Computed values

compound & space group & system & method & remark & result & lab value \\
\hline
ilmenite-type CdO$_{3}$Sn & - & R-3 order with 25% unlike pairs & DFT (r2SCAN) & - & unit cell dimension a 5.476 Å; c 15.02 Å; mass density 7.129 g/cm³; average nearest-neighbour interatomic distance 2.087 Å & CdO3Sn (ilmenite, R-3): a = 5.453, c = 14.96 Å (298 K); CdO3Sn (perovskite type, Pnma): density 7.615 g/cm³ (X-ray cell volume) \\
Ga$_{3}$InS$_{4}$ & R3m & at 2 GPa & rev-vdW-DF2 & - & orientationally averaged effective hole mass (harmonic average) 0.298 m_e & - \\
TaMoCo6 & P-6m2 & - & DFT (r2SCAN) & - & calculated bandgap 0.0 eV & - \\
Cr8Al & I4/mmm & - & PET-OMat-S (machine-learned potential) & - & Voigt–Reuss–Hill shear modulus 102.7 GPa; Young's modulus (Voigt–Reuss–Hill average) 258.2 GPa; elastic constant C$_{11}$ 330.8 GPa; elastic constant C$_{12}$ 106.0 GPa; elastic constant C$_{13}$ 89.87 GPa; elastic constant C$_{33}$ 359.9 GPa & - \\
HfZr2S3Se3 & Cm & +0.8% biaxial strain in the (001) plane & rev-vdW-DF2 & - & calculated minimum direct band gap 0.810 eV & - \\
N$_{2}$PbZr & I$\bar{4}$2d & - & hybrid DFT (HSE06) & - & calculated bandgap 0.7 eV & - \\
Mg2NiAg & Fm-3m & - & HSE12s & - & elastic constant C$_{44}$ 48.94 GPa; ν$_{H}$ 0.328; polycrystalline P-wave velocity 4.540 km s⁻¹; polycrystalline shear wave velocity 2.296 km s⁻¹; Debye temperature from elastic constants 303.4 K & - \\
Ba8Cu3Ag3Zn2 & P1 & - & SevenNet-l3i5 (machine-learned potential) & - & E$_{form}$ -0.2 eV atom⁻¹ & - \\
CdMg$_{4}$Se$_{8}$Zn$_{3}$ & C2 & - & HSEsol & - & calculated bandgap 2.7 eV & - \\
Hf$_{3}$O$_{15}$Pb$_{5}$Ti$_{2}$ & R3m & - & hybrid DFT (HSE06) & - & calculated minimum direct band gap 3.871 eV & - \\
CN$_{2}$Zn & R$\bar{3}$m & - & DFT-LDA & doubtful: it includes the strain energy of another functional's geometry & E$_{form}$ -0.3 eV atom⁻¹ & - \\
Al$_{5}$AsGa$_{3}$P$_{7}$ & R3m & +1.5% biaxial strain in the (0001) plane & MACE-MPA-0 (machine-learned potential) & - & strain energy per atom 5.375 meV atom⁻¹; avg. in-plane stress (+ = tension) 2.674 GPa & - \\